{"formula": "amorphous InGaZnO4 of low density (4.75 g/cm³)", "case": "O atom (bonded to 2 In and 2 Zn at 2.05 to 2.21 Å), defect-free, quenched sample 4", "xc": "LAK on r2SCAN geometries", "remark": "such values missed their lab check; a learned potential made the glass", "¹⁷O C_Q [MHz]": 2.17}
{"formula": "rock-salt HfC", "sg": "Fm-3m", "xc": "r2SCAN+rVV10//rev-vdW-DF2", "remark": "not checked against measurements", "enthalpy of formation [eV atom⁻¹]": -1.12, "experiment": "formation enthalpy = -52.3 kcal/mol, or -1.13 eV/atom (298 K)"}
{"formula": "the gas-phase ion-pair formation e⁻ + BCl2(OH2) → BCl2⁻ + H2O⁺ + e⁻", "xc": "PBE0-D3(BJ)//ωB97X-D3(BJ)", "remark": "not checked against measurements", "thermodynamic threshold (T = 0 K) [eV]": 11.61}
{"formula": "reaction Si(OH)(CH3)3 + HF → SiF(CH3)3 + H2O in aqueous solution", "case": "un-ionized molecules at 1 M in pure water, without explicit solvation", "xc": "ωB97M-V/C-PCM//B3LYP-D4", "remark": "checked against only a few measurements", "ΔG at 25 °C [kJ/mol]": -41.5}
{"formula": "gaseous CH3CH(CH3)NCHCHNH", "xc": "PBE0-D3(BJ)", "N-H bond length [angstrom]": 1.02}
{"formula": "elementary step CH2CNC* + * → CH2C* + CN* on Ir(111)", "xc": "RPBE//rev-vdW-DF2", "remark": "not checked against measurements", "surface reaction energy ΔE, each adsorbate in its own cell [eV]": -0.57}
{"formula": "gas-phase dissociative electron attachment e⁻ + Si(nPr)F2 → SiF2 + nPr⁻", "xc": "B2GP-PLYP-D3(BJ)//ωB97X-D3(BJ)", "remark": "not checked against measurements", "thermodynamic threshold (T = 0 K) [eV]": 1.78}
{"formula": "the reaction 15/4 [AlH(CH3)2]2(g) + TiI4(g) → Al3Ti(s) + 4 Al(CH3)2I(g) + 1/2 AlH2(CH3)(g) + 13/2 CH4(g)", "xc": "optB88-vdW//rev-vdW-DF2", "remark": "this method missed its lab check, putting depositions too far uphill", "electronic reaction energy ΔEr [eV]": -2.08, "reaction free energy at 200 °C with each gas at 1 bar [eV]": -5.53, "reaction free energy at 300 °C with each gas at 1 bar [eV]": -6.29, "reaction free energy at 400 °C with each gas at 1 bar [eV]": -7.04}
{"formula": "elementary step SiHCl3* → SiCl3* + H* on the Si termination of CoSi2(111) at 9.0 nm⁻² Cl precoverage", "case": "in-plane cell area 1.12 nm²", "xc": "RPBE//rev-vdW-DF2", "remark": "the surface itself rearranges; the barrier may be too high, as the path starts above the reactants' lowest state; the layer rearranges into a higher form than its reference, and a lower one may exist; may include a further rebuilding of the surface; the reactant is unbound in this method, so this means little", "energy barrier for the surface reaction from the adsorbed initial state [eV]": 4.33}
{"formula": "an O vacancy near the interface of amorphous SiO2 on amorphous InGaZnO4", "case": "4.2 Å into the amorphous InGaZnO4 from interface 1, at a site bonded to 1 Ga + 2 In", "xc": "DFT-HSE06", "remark": "one site in one model", "net spin moment, q = +1 [μ_B]": 1, "closest Ga···In approach across the vacancy at charge state +1 [angstrom]": 3.90, "largest local magnetic moment by Hirshfeld analysis, on In, charge state +1 [μ_B]": 0.50}
{"formula": "tetragonal (P42/nmc) Hf0.5Zr0.5O2 with Gd on 12.5% of the cation sites and compensating vacancies on 3.12% of the O sites", "case": "clamped to the polar phase's (111) plane at 0% biaxial strain, in its own lowest orientation, one quasi-random Hf14Zr14Gd4O62 cell", "xc": "r2SCAN+rVV10", "remark": "the tetragonal cell is distorted, and is tetragonal only on average; nearer to cubic than to tetragonal", "effective number of nearest neighbors of O": 3.5, "d_mean(O), bond length [angstrom]": 2.169}
{"formula": "Si(100)-(2×1), with one OH and one H on each dimer, and every OH on the same side of the row", "case": "C atom (in C2H4O2; bonded to 2 O and C, and to Si of the surface) of reacted acetic acid (inserted into a surface Si-Si bond), coverage 0.85 per nm²", "xc": "HSE06 ΔSCF on r2SCAN+rVV10 geometries", "remark": "not checked against measurements; other products may be lower", "C 1s binding energy shift relative to C bonded to 2 O and C in gas-phase AcOH [eV]": -3.64}
{"formula": "polar orthorhombic (Pca21) HfO2 with Ca on 3.12% of the cation sites and compensating vacancies on 1.56% of the O sites", "case": "(001) film at -1% biaxial strain, one quasi-random Hf31CaO63 cell, uniform polarization reversal with the polar and spacer layers swapping roles", "xc": "r2SCAN+rVV10", "volume per cation at the transition state [Å3]": 32.83, "calculated Eg (at the transition state) [eV]": 4.47}
{"formula": "amorphous mixed oxide of indium, gallium and zinc in the atomic proportions 3:1:2", "case": "Zn atom (bonded to 4 O; 2.60 Å from the defect) at an O vacancy holding one H (charge +1; as H on metal; the missing O was bonded to 2 In and 2 Zn; nearest metals Zn at 1.8 Å, In at 2.1 Å, In at 2.5 Å, Zn at 2.6 Å and In at 3.1 Å)", "xc": "LAK on r2SCAN geometries", "remark": "such values missed their lab check; a learned potential made the glass", "⁶⁷Zn quadrupolar coupling constant C_Q [MHz]": 22.0}
{"formula": "the gas-phase ligand exchange Ti(N(CH3)2)3Cp + BH3 → TiH(N(CH3)2)2Cp + BH2N(CH3)2", "xc": "transition-state theory with Eckart tunneling on PW6B95-D3(BJ)//ωB97X-D3(BJ)", "remark": "not checked against measurements; in ωB97M-V at 300 °C it's limited by collisions, so only an upper bound; overstated, as the saddle lies below the reactants", "log10 k_HPL at 100 °C (k in cm³/molecule/s)": -9.2, "log10 k_HPL at 200 °C (k in cm³/molecule/s)": -9.2, "log10 k_HPL at 300 °C (k in cm³/molecule/s)": -9.1, "log10 k_HPL at 400 °C (k in cm³/molecule/s)": -9.1}
{"formula": "wurtzite AlN (0001) slab model (space group P63mc, 6 cation layers, no substrate)", "case": "2×2 cell (33 Å²), adsorbed ion pairs at 3 per cell, F⁻ on the positive face, H⁺ on the negative face", "xc": "r2SCAN+rVV10", "remark": "not checked against measurements", "mean bond length of F bound to 1 cation (at the polarization's positive face) [Å]": 1.66, "mean Bader charge of F bound to 1 cation (at the polarization's positive face) [e]": -0.86, "average bond length d_avg of F coordinated to 2 metal atoms at the surface with positive polarization charge [angstrom]": 1.91, "⟨q_Bader⟩ of F_2c at the positive polar surface [e]": -0.89, "average bond length d_avg of N coordinated to 4 metal atoms at the surface with positive polarization charge [angstrom]": 1.90, "⟨q_Bader⟩ of N_4c at the positive polar surface [e]": -2.39}